First-principles data

| Compound | Space group | Theory | Result |
|---|---|---|---|
| monoclinic BaAg2ZrF8 (barium silver zirconium fluoride) | P2/m, no. 10 | r2SCAN | hole mass (along b) 3.2 m_e; hole mass (normal to the ab plane) 15 m_e |
| monoclinic intermetallic Mg4Pd2Au3 | C2/m, no. 12 | r2SCAN | mean interband ε2 from 800 to 2500 nm 39 |
| MgAg8Sn2 | C2/m | r2SCAN | plasma frequency 5.78 eV; rms Fermi velocity 9.32 ×10⁵ m/s; resistivity times mean free path 14.9 ×10⁻¹⁶ Ω m²; lowest plasma frequency 5.48 eV; highest plasma frequency 6.05 eV; resistivity times mean free path along best axis 14.3 ×10⁻¹⁶ Ω m² |
| monoclinic intermetallic In4Sn3 | P21/m, no. 11 | r2SCAN | volume 27.2 Å³ per atom |
| tetragonal intermetallic MgIr2Al | P4/mmm, no. 123 | r2SCAN | nearest neighbours (Ir–Al) 2.62 Å; nearest neighbours (Mg–Ir) 2.62 Å |
| orthorhombic LiH2I | Cmcm, no. 63 | r2SCAN+rVV10 | mean electron effective mass 0.58 electron masses |
| rhombohedral Np3CmO8 | R-3m, no. 166 | r2SCAN | hole mass (in the ab plane) 5.4 m_e |
| rhombohedral Rb3Dy3NpS8 (rubidium dysprosium neptunium sulfide) | R-3m, no. 166 | r2SCAN+rVV10 | net moment without 4f moments 0.00 μB per formula unit |